Computed values

[r2SCAN] Ba₂AgAu₆ (C2/m, no. 12): volume = 25 Å^3/atom
[r²SCAN+rVV10] CrNbRuSe₆ (C2/m, no. 12): crystallographic density D_x = 6.33 g/cm^3, energy relative to competing phases = 73 meV atom⁻¹, E_coh = 4.40 eV/atom, D(E_F) = 0.12 per eV per atom
[r2SCAN] Pt2TiGe (Fm-3m): crystallographic density D_x = 13.60 g/cm^3, E_coh = 5.54 eV/atom, D(E_F) = 0.69 per eV per atom
[r²SCAN+U] CoSnO₄ (Pbcn, no. 60): magnetization M = 0.0 Bohr magnetons per atom
[r2SCAN] MnPd₄B (Cmmm, no. 65): formation energy from the elements = -0.3 eV/atom
[HSE06+D3] (C2H5ON)(As4O6) (P-1): volume = 14 Å^3/atom
[r2SCAN] FeIn2Te4 (Cm) (remark: the magnetic order is undecided): magnetization M = 0.2 Bohr magnetons per atom
[r2SCAN] CuPd₂F₆ (P2₁/c, no. 14): volume = 13 Å^3/atom